{"formula": "ordered BeCdSe1.5Te0.5", "sg": "Pm", "xc": "r²SCAN", "mean distance from the Be site to its 4 nearest neighbours [Å]": 2.387}
{"formula": "CaBeF4", "sg": "I4_1/a", "xc": "r²SCAN", "remark": "doubtful: two programs disagree under PBEsol", "mean distance from the Be site to its 4 nearest neighbours [Å]": 1.565}
{"formula": "Cu2BeSiS3Se", "sg": "Cm", "xc": "r²SCAN", "mean distance from the Be site to its 4 nearest neighbours [Å]": 2.182}
{"formula": "ordered BeCdSe0.5S1.5", "sg": "Pm", "xc": "r²SCAN", "mean distance from the Be site to its 4 nearest neighbours [Å]": 2.197}
{"formula": "CdHg2BeS4", "sg": "Cm", "xc": "HSE06", "mean distance from the Be site to its 4 nearest neighbours [Å]": 2.192}
{"formula": "PbBe3TeSSe2", "sg": "Cm", "xc": "r²SCAN", "mean distance from the Be site to its 4 nearest neighbours [Å]": 2.353}
{"formula": "BeZn5S4Te2", "sg": "Cm", "xc": "r²SCAN", "mean distance from the Be site to its 4 nearest neighbours [Å]": 2.231}